First-principles data

When orthorhombic ZrHf₄C₂N₃ [Imm2, No. 44] (+3% biaxial strain in the (001) plane, other dimensions held) is calculated with PBE, the electronic DOS in a window of about ±0.2 eV centered on the Fermi energy is 0.255 states/eV per atom, the ΔE vs. the undeformed cell is 39.18 meV/atom and the ⟨σ∥⟩ (tension positive) is 16.28 GPa.
When tetragonal In₂Ag [I4/mmm, No. 139] (at 1.5 GPa) is calculated with WC, the electronic DOS in a window of about ±0.2 eV centered on the Fermi energy is 0.428 states/eV per atom and the ⟨vF⟩ is 11.57 10⁵ m/s.
When hexagonal TaVSe₄ [P6̄m2, No. 187] is calculated with PBE, the electronic DOS in a window of about ±0.2 eV centered on the Fermi energy is 0.527 states/eV per atom, the spin polarization P close to the Fermi level is -9.78 % and the maximum local spin moment is 1.275 Bohr magnetons.
When tetragonal Ba₂SbI [P4/mmm, No. 123] (+2.4% biaxial strain in the (001) plane, other dimensions held) is calculated with LDA+SOC (remark: doubtful), the electronic DOS in a window of about ±0.2 eV centered on the Fermi energy is 0.164 states/eV per atom.